Within DFT (r2SCAN), W₃MoSe₆Te₂ (Pmm2, No. 25) (+2% uniaxial deformation along [001], cell otherwise fixed) is found to have a computed minimum direct band gap of 0.876 eV. A sheet of Tl3Ga3S2Se4 was studied in DFT (PBE), where its computed energy band gap equals 1.3 eV. Within DFT (PBEsol), ScAl₃O₆ (R3, No. 146) is found to have a heat of formation of -3.2 eV/atom. Within DFT (PBEsol), SmMn₂Si₂ (I4/mmm, No. 139) (remark: without LO-TO splitting) is found to have a highest Γ-point phonon frequency of 390 cm-1. Within DFT (LDA), GeZnO2 (Pmma) (remark: doubtful: it includes the strain energy of another functional's geometry) is found to have a heat of formation of -1.1 eV/atom. As measured, CoCr2O4 (Fd-3m) has a saturation moment per atom of 0.0257 μB (spinel, 4 K). spinel CoCr2O4 (Fd-3m) was studied in DFT (r2SCAN), where its total magnetic moment per atom equals 0.4 μB per atom. Within DFT (PBEsol), Cd₂ZnS₃ (P3m1, No. 156) is found to have a wavenumber of the lowest-lying optical phonon at the Brillouin zone centre (negative if imaginary) of 35.66 cm-1. Within DFT (r2SCAN), Ba₂ZrTiO₆ (Fm3̄m, No. 225) (remark: doubtful: it includes the strain energy of another functional's geometry) is found to have a heat of formation of -3.5 eV/atom. Within RPBE, CoCuAl₂ (P6̄m2, No. 187) (remark: doubtful: it includes the strain energy of another functional's geometry) is found to have a heat of formation of -0.2 eV/atom. InAu₇O₄ (C2/m, No. 12) ((100) in-plane biaxial strain of +2%) was studied in DFT (PBE) (remark: doubtful), where its harmonic mean of the directional hole effective masses equals 1.804 mₑ. Within rSCAN, TaCrC₂ (R3̄m, No. 166) is found to have a N(E) within ~0.2 eV of EF of 0.355 states/eV per atom, a Fermi-surface average of vF of 5.088 10⁵ m/s, a near-EF spin polarization of 29.84 % and a highest spin magnetic moment among all atomic sites of 2.332 μB. Hg8SSe3Te4 (C2/m) was studied in DFT (PBEsol), where its N(E) within ~0.4 eV of EF equals 0.458 states/eV per atom.